* BaCo2Si [P63/mmc], -2.4% biaxial strain in the (0001) plane: r2SCAN meta-GGA (remark: doubtful) atomic orbital magnetic moment (most magnetic element) 0.050 μB, ΔE vs. the undeformed cell 22.09 meV/atom, average of the two in-plane principal stresses (tension taken as positive) -7.255 GPa
* triiron aluminide [Fm$\bar{3}$m], (111) plane strained biaxially by +2%, remaining dimensions unchanged: r2SCAN meta-GGA (remark: doubtful) atomic orbital magnetic moment (most magnetic element) 0.050 μB, ΔE vs. the undeformed cell 9.495 meV/atom, average of the two in-plane principal stresses (tension taken as positive) 6.089 GPa
* CoV [Pm-3m], +0.5% uniaxial strain along [110]: DFT (PBEsol) atomic orbital magnetic moment (most magnetic element) 0.037 μB, ΔE vs. the undeformed cell 0.139 meV/atom, uniaxial stress (tension positive) 0.911 GPa
* FeGaNi$_2$ [P4/mmm], at p = 2.5 GPa: r2SCAN meta-GGA (remark: doubtful) atomic orbital magnetic moment (most magnetic element) 0.046 μB
* CoCu2 [P-3m1], +3% biaxial strain in the (0001) plane, other dimensions held: DFT-LDA atomic orbital magnetic moment (most magnetic element) 0.092 μB
* AlCo$_2$GaMn$_2$Ti$_2$ [P$\bar{4}$m2]: DFT-LDA atomic orbital magnetic moment (most magnetic element) 0.045 μB, Poisson's ratio (Voigt–Reuss–Hill average) 0.286, longitudinal sound speed in the polycrystalline material 6.923 km s⁻¹, polycrystalline transverse sound velocity 3.788 km s⁻¹, elastic Debye temperature θ$_D$ 553.7 K
* InMn$_2$W [P4/mmm]: DFT (PBEsol) atomic orbital magnetic moment (most magnetic element) 0.022 μB
* Al$_3$Cr$_4$Nb [P4/mmm]: rVV10 atomic orbital magnetic moment (most magnetic element) -0.007 μB, Poisson's ratio (Voigt–Reuss–Hill average) 0.243, longitudinal sound speed in the polycrystalline material 6.809 km s⁻¹, polycrystalline transverse sound velocity 3.969 km s⁻¹, elastic Debye temperature θ$_D$ 539.1 K
* IrMnNiTa [Pmmm], at the lattice parameters of VMnIrNi: r2SCAN meta-GGA (remark: doubtful) atomic orbital magnetic moment (most magnetic element) 0.017 μB
* CrNi$_3$Pt$_4$ [I4/mmm]: DFT-LDA atomic orbital magnetic moment (most magnetic element) 0.073 μB, Poisson's ratio (Voigt–Reuss–Hill average) 0.314, longitudinal sound speed in the polycrystalline material 5.105 km s⁻¹, polycrystalline transverse sound velocity 2.660 km s⁻¹, elastic Debye temperature θ$_D$ 380.6 K
* MnPd2In [Fm-3m], +3% biaxial strain in the (001) plane: DFT-LDA atomic orbital magnetic moment (most magnetic element) 0.019 μB, ΔE vs. the undeformed cell 1.374 meV/atom, average of the two in-plane principal stresses (tension taken as positive) 0.099 GPa
* Fe$_5$GaSi$_2$ [I4/mmm]: DFT-LDA atomic orbital magnetic moment (most magnetic element) 0.011 μB, Poisson's ratio (Voigt–Reuss–Hill average) 0.267, longitudinal sound speed in the polycrystalline material 7.581 km s⁻¹, polycrystalline transverse sound velocity 4.277 km s⁻¹, elastic Debye temperature θ$_D$ 651.2 K
* CrIrTiZn [F$\bar{4}$3m], [001] axis strained uniaxially by -1%: DFT (PBEsol) atomic orbital magnetic moment (most magnetic element) 0.042 μB, ΔE vs. the undeformed cell 0.694 meV/atom, uniaxial stress (tension positive) -1.563 GPa
* Mn3FePt4 [P4/mmm], on the lattice of Mn3FeCo4: r2SCAN meta-GGA (remark: doubtful) atomic orbital magnetic moment (most magnetic element) 0.011 μB
* manganese disulfide [P$\bar{3}$m1], (0001) plane strained biaxially by +3.6%, remaining dimensions unchanged: rev-vdW-DF2 atomic orbital magnetic moment (most magnetic element) 0.002 μB, ΔE vs. the undeformed cell 17.76 meV/atom, average of the two in-plane principal stresses (tension taken as positive) 4.907 GPa
* MnPSr [P4/nmm]: r2SCAN meta-GGA (remark: doubtful) atomic orbital magnetic moment (most magnetic element) 0.020 μB
* GeMnRu [P6$_3$/mmc]: r2SCAN meta-GGA (remark: doubtful) atomic orbital magnetic moment (most magnetic element) 0.011 μB
* VMnIrRh [Pmmm], +3% biaxial strain in the (001) plane: DFT (PBEsol) (remark: doubtful) atomic orbital magnetic moment (most magnetic element) 0.033 μB, ΔE vs. the undeformed cell 28.03 meV/atom, average of the two in-plane principal stresses (tension taken as positive) 10.74 GPa
* CrFe$_2$Ru [P4/mmm]: DFT (PBEsol) (remark: doubtful) atomic orbital magnetic moment (most magnetic element) 0.038 μB
* nickel [Fm$\bar{3}$m], (110) biaxial strain, ε = +1%: DFT (PBEsol) atomic orbital magnetic moment (most magnetic element) 0.046 μB, ΔE vs. the undeformed cell 2.611 meV/atom, average of the two in-plane principal stresses (tension taken as positive) 4.172 GPa
* FeSnAl [I4mm]: DFT (PBEsol) atomic orbital magnetic moment (most magnetic element) 0.043 μB
* CoIr$_3$ [I4/mmm], +2% uniaxial deformation along [001], cell otherwise fixed: r2SCAN meta-GGA (remark: doubtful) atomic orbital magnetic moment (most magnetic element) 0.040 μB, ΔE vs. the undeformed cell 8.602 meV/atom, uniaxial stress (tension positive) 9.836 GPa
* AlCFe$_2$Ru [P4/mmm]: DFT (PBEsol) atomic orbital magnetic moment (most magnetic element) 0.025 μB, Poisson's ratio (Voigt–Reuss–Hill average) 0.199, longitudinal sound speed in the polycrystalline material 6.293 km s⁻¹, polycrystalline transverse sound velocity 3.859 km s⁻¹, elastic Debye temperature θ$_D$ 568.1 K
* Al$_2$CoMn [P4/mmm], at the lattice parameters of MnCoZn$_2$: r2SCAN meta-GGA (remark: doubtful) atomic orbital magnetic moment (most magnetic element) 0.010 μB
* AlCo$_2$Fe$_2$ [R$\bar{3}$m]: DFT-LDA atomic orbital magnetic moment (most magnetic element) 0.048 μB, Poisson's ratio (Voigt–Reuss–Hill average) 0.291, longitudinal sound speed in the polycrystalline material 6.727 km s⁻¹, polycrystalline transverse sound velocity 3.653 km s⁻¹, elastic Debye temperature θ$_D$ 549.9 K
* CoMn [Pm$\bar{3}$m], [001] axis strained uniaxially by +3%: DFT-LDA atomic orbital magnetic moment (most magnetic element) 0.030 μB, ΔE vs. the undeformed cell 6.126 meV/atom, uniaxial stress (tension positive) 6.054 GPa
* CoCu3 [Cmmm]: DFT-LDA atomic orbital magnetic moment (most magnetic element) 0.086 μB, Poisson's ratio (Voigt–Reuss–Hill average) 0.330, longitudinal sound speed in the polycrystalline material 5.656 km s⁻¹, polycrystalline transverse sound velocity 2.848 km s⁻¹, elastic Debye temperature θ$_D$ 432.3 K
* IrMnNiV [Pmmm]: r2SCAN meta-GGA (remark: doubtful) atomic orbital magnetic moment (most magnetic element) 0.031 μB, Poisson's ratio (Voigt–Reuss–Hill average) 0.290, longitudinal sound speed in the polycrystalline material 5.269 km s⁻¹, polycrystalline transverse sound velocity 2.865 km s⁻¹, elastic Debye temperature θ$_D$ 407.0 K
* AlCoNi$_2$ [P4/mmm], at the lattice parameters of CoNi$_2$Ga: DFT-LDA atomic orbital magnetic moment (most magnetic element) 0.061 μB
* Fe$_3$GaZn$_2$ [P4/mmm]: DFT-LDA (remark: doubtful: it relaxed to a cell whose proportions differ from the given one's by over 8%) atomic orbital magnetic moment (most magnetic element) 0.064 μB, Poisson's ratio (Voigt–Reuss–Hill average) 0.348
* ZrRuMnAl [F-43m], +1.6% uniaxial strain along [001], other dimensions held: DFT (PBEsol) atomic orbital magnetic moment (most magnetic element) 0.074 μB, ΔE vs. the undeformed cell 2.852 meV/atom, uniaxial stress (tension positive) 3.842 GPa
* iron monoboride [Cmcm], +1.5% uniaxial deformation along [010], cell otherwise fixed: DFT (PBEsol) atomic orbital magnetic moment (most magnetic element) 0.028 μB, ΔE vs. the undeformed cell 2.613 meV/atom, uniaxial stress (tension positive) 6.794 GPa